When a free-standing (010) slab of polar orthorhombic (Pca21) HfO2 with 6 cation layers (polar axis c, with 2 H2O taken up on each face per 26 Å² cell) is calculated with LDA on r2SCAN+rVV10 geometries (remark: not checked against measurements; sensitive to the arrangement of H), the magnitude of the difference between its faces' vacuum levels is 0.00 eV. We ran transition-state theory on PBEsol with r2SCAN+rVV10's prefactor on a single Ru adatom on bare GaN(10-10) (remark: the same calculation in r2SCAN+rVV10 missed its lab check on barriers) and found that its rate per path of hopping in the second easiest direction (25 °C) is 3.8e-12 s⁻¹, its rate per path of hopping in the second easiest direction (100 °C) is 2.3e-07 s⁻¹, its rate per path of hopping in the second easiest direction (250 °C) is 0.063 s⁻¹ and its rate per path of hopping in the second easiest direction (400 °C) is 66 s⁻¹. When the reaction Me-amd* → CH3CNCH3* + CH3N* on Al-terminated θ-CuAl2(001) (Me-amd: N,N'-dimethylacetamidinate) is calculated with RPBE//rev-vdW-DF2, the activation barrier from the adsorbed reactant is 0.72 eV. When Ta2CrB2 [P4/mbm] (r2SCAN structure) is calculated with r2SCAN + Boltzmann transport with a constant mean free path (remark: not checked against measurements), the transverse orbital magnetoresistance Δρ/ρ (averaged over three axes, with field times mean free path at 100 T nm) is 2.5 %, the transverse orbital magnetoresistance Δρ/ρ (averaged over three axes, with field times mean free path at 1000 T nm) is 76 %, the longitudinal orbital magnetoresistance Δρ/ρ (averaged over three axes, with field times mean free path at 100 T nm) is 1.1 % and the longitudinal orbital magnetoresistance Δρ/ρ (averaged over three axes, with field times mean free path at 1000 T nm) is 15 %.